## Dy2Ir3Al (R-3m)
r2SCAN meta-GGA results
clean-limit coherence length (r2SCAN): 4566 nm
London magnetic penetration depth of the defect-free crystal from r2SCAN: 54 nm
r2SCAN product λ⟨ω²⟩ of EPC constant and mean square phonon frequency: 84 meV²
logarithmic average phonon frequency ω_log in r2SCAN: 11.8 meV
J_d (clean limit): 1 MA/cm²

## ZrTi5C3 (C2/m)
r2SCAN meta-GGA results
clean-limit coherence length (r2SCAN): 1008 nm
London magnetic penetration depth of the defect-free crystal from r2SCAN: 75 nm
r2SCAN product λ⟨ω²⟩ of EPC constant and mean square phonon frequency: 532 meV²
logarithmic average phonon frequency ω_log in r2SCAN: 29.5 meV
thermodynamic critical magnetic field at 0 K: 3 mT

## alpha-Zr5Si4
r2SCAN meta-GGA results
clean-limit coherence length (r2SCAN): 1436 nm
λ_L (clean limit): 102 nm
r2SCAN product λ⟨ω²⟩ of EPC constant and mean square phonon frequency: 244 meV²
logarithmic average phonon frequency ω_log in r2SCAN: 21.7 meV